{"formula": "a Ga dangling bond (backed by two As and one O) near the interface of Al2O3 on cation-terminated In0.5Ga0.5As(001)", "case": "0.5 Å into the In0.5Ga0.5As from interface 2, the lower cation-terminated (001) face of In0.5Ga0.5As against Al2O3, total charge 0, reaction: Ga• + H2O → Ga-OH + H", "xc": "HISS", "remark": "one path at one site in one model; the released atom ends up bonded, not free; the products have a lower arrangement; not checked against measurements", "reverse reaction barrier [eV]": 0.37}
{"formula": "regular Ga-O bond near the interface of amorphous Al2O3 on β-Ga2O3(-201)", "case": "1.8 Å into the β-Ga2O3 from interface 1, total charge 0, reaction: Ga-O + H2 → Ga-H + H-O", "xc": "HISS", "remark": "one path at one site in one model; the products have a lower arrangement; not checked against measurements", "reverse reaction barrier [eV]": 0.27}